Computed values

When orthorhombic N$_{2}$OSc$_{3}$ [Immm] is calculated with r2SCAN, the compression modulus is 206 GPa. We ran r2SCAN on HfZrO4 [P21/c] and found that its compression modulus is 233 GPa. When cubic AsTe [Fm$\bar{3}$m] is calculated with r2SCAN+rVV10, the compression modulus is 71 GPa. Experimentally, SnO2 (P42/mnm) has a bulk modulus of 212.3 GPa (cassiterite (rutile structure), 298 K, adiabatic). When rutile SnO2 [P42/mnm] is calculated with r2SCAN+rVV10, the compression modulus is 213 GPa. When orthorhombic In$_{2}$Rh [Fddd] is calculated with r2SCAN, the compression modulus is 106 GPa. We ran r2SCAN on triclinic O$_{14}$P$_{2}$Ti$_{3}$W [P1] and found that its compression modulus is 129 GPa. We ran r2SCAN+rVV10 on cubic AlCLi [F$\bar{4}$3m] and found that its compression modulus is 138 GPa. When FeAs3 [P21/c] is calculated with r2SCAN, the compression modulus is 70 GPa. When tetragonal GeNbRu$_{2}$ [I4/mmm] is calculated with r2SCAN, the compression modulus is 251 GPa. When Ge2NdNi2 [I4/mmm, tetragonal] is calculated with r2SCAN, the compression modulus is 123 GPa. We ran r2SCAN on orthorhombic Al$_{8}$Ca$_{4}$IrLa$_{4}$Pd$_{31}$ [Pmmm] and found that its compression modulus is 124 GPa. We ran r2SCAN on orthorhombic Hf$_{2}$N$_{9}$Ta$_{4}$W$_{2}$ [Amm2] and found that its compression modulus is 269 GPa.